Tetrakis(dimethylamido)hafnium adsorbed on a full inhibitor layer of butylphosphonic acid (bound by BuPO3H2 → PC4H10O3* + ½ H2; 5.6 per nm²) on clean TiN (100) facet (in-plane cell area 1.78 nm², pressure of the gas 10 Pa) was studied in transition-state theory on rev-vdW-DF2//r2SCAN+rVV10 (remark: not checked against measurements; its electronic state is in doubt; with estimated vibrations), where its log10 θ_mol,eq (fractional, non-reactive) at 250 °C equals -11.5.
gaseous SiEtF3 (name: ethyltrifluorosilane) was studied in ωB97X-D3(BJ), where its Si–C distance (center to ligand) equals 1.836 Å, its Si–F distance (center to ligand) equals 1.586 Å, its angle subtended at Si by C and F equals 112 deg and its F–Si–F valence angle equals 107 deg.
The etch step (*O)2SiF2 + HCl(g) + H2O(g) → (*O)SiClF2 + *OH + H2O(g) (HCl breaking the Si-O back bond, with H2O as the proton's relay; once the site has reacted with 1 HF) on amorphous SiO2 with an OH coverage of 4.1 nm⁻² (1.45 nm² cell, Si site starting with 1.57 and 1.58 Å bonds to F and 1.59 and 1.61 Å bonds to O) was studied in ωB97M-V//r2SCAN+rVV10 (remark: not checked against measurements; one patch of a glass that a learned potential made; one site of one small amorphous model; the surface is metastable, as it has a lower form), where its pre-reaction coadsorption energy of both molecules, negative when bound equals -1.03 eV, its reaction energy at infinite separation of both reactants and products equals 0.01 eV, its overall reaction energy at the most favorable site found, separated reactants to separated products equals -0.08 eV, its energy of reaction from the isolated reactants to the adsorbed products, without desorption equals -0.47 eV and its desorption energy of the gaseous reaction product equals 0.48 eV.
Mg (space group I4/mmm, #139) (structure optimized with r2SCAN) was studied in r2SCAN + Boltzmann transport with a constant mean free path (remark: this method missed its lab check; in the main functional it relaxed into a higher symmetry; the lattice has imaginary phonons at 295 K in one or more functionals; the bands' parts of the mean Hall coefficient nearly cancel, so unequal scattering could change even its sign), where its ordinary RH (B ∥ a, B → 0, 295 K) equals -0.290 ×10⁻¹⁰ m³/C, its ordinary weak-field Hall coefficient at 295 K with the field along the c axis (negative for electron-like carriers) equals -0.293 ×10⁻¹⁰ m³/C and its direction-averaged initial slope dρ_H/dB of the ordinary Hall resistivity at 295 K (negative if electron-like) equals -0.291 ×10⁻¹⁰ m³/C.
a free-standing (-111) film of 5 cation layers cut from monoclinic (P21/c) HfO2 (at -3% biaxial strain, bare) was studied in one-shot HSE06 on r2SCAN+rVV10 orbitals and geometries (remark: not checked against measurements; the k-mesh can miss a band edge), where its VBM depth below the mean vacuum level of the two faces equals 7.92 eV, its electron affinity χ (two-surface average) equals 2.29 eV and its calculated VBM–CBM gap (counting any surface states) equals 5.6 eV.
The reaction SiHCl3(g) → SiHCl2* + Cl* (dissociative adsorption) at two top atoms that surface each other across a trough (bare Si and bare Si) on Si(110) with H termination away from the reaction site (periodic surface cell, 1.25 nm²) was studied in RPBE//r2SCAN+rVV10 (remark: not checked against measurements), where its adsorption energy prior to reaction, negative for binding equals 0.16 eV and its product energy referenced to the separated reactants equals -1.32 eV.
Within dielectric-dependent range-separated hybrid r2SCAN, a vacancy of Se beside a vacancy of Se across the layer in free-standing monolayer SnSe (puckered) is found to have a thermodynamically stable charge state with the Fermi level at mid-gap of 0.00 e, a highest stable charge state of 2 e and a q_min (stable charge states) of -2 e.
gaseous Cu(PF3) (name: (trifluorophosphine)copper) was studied in PBE0-D3(BJ)//ωB97X-D3(BJ) (remark: not checked against measurements), where its ionization energy without geometry relaxation equals 6.65 eV, its adiabatic IP equals 6.49 eV, its EA_vert equals 0.44 eV, its adiabatic electron affinity (EA_a) equals 1.37 eV and its first VDE of the corresponding monoanion equals 1.67 eV.
Within r²SCAN, Si-doped InP (F-43m, 6.25% of P sites substituted, 1.2×10²¹ cm⁻³) (ordered neutral dopants, r2SCAN+rVV10 lattice parameters of the pristine host, spin-orbit coupling neglected) (remark: not checked against measurements) is found to have a free-hole-to-acceptor ratio p/NA of 1.
Within r²SCAN, the Σ35 (513)[11-2] symmetric tilt grain boundary in rock-salt TaC is found to have a closest C-C approach of 1.52 Å, a d_min(C-Ta) of 2.09 Å and a closest Ta-Ta approach of 2.87 Å.
1/2⟨111⟩ edge dislocation with an N interstitial in Mo (space group Im-3m, #229) (dislocation with b = 1/2⟨111⟩ lying along ⟨112⟩ in the (110) slip plane, defect–image distance 7.7 Å along the line) was studied in GGA-PBEsol, where its nearest-neighbor distance of N in the bulk equals 1.94 Å and its Lowdin charge of N, bulk equals -0.63 e.
Within TASK, missing O atom with H added, near the boundary of amorphous Al2O3 on amorphous InGaZnO4 (distance from interface 2 into the amorphous InGaZnO4: 6.6 Å) (remark: one site in one model; shallow levels aren't counted; the passivant doesn't stay bonded at the defect; includes a wider rearrangement of the stack) is found to have an equilibrium charge state for EF = E_VBM of a-InGaZnO4 of 3 e and a charge state of lowest formation energy at the conduction band minimum of amorphous InGaZnO4 of 1 e.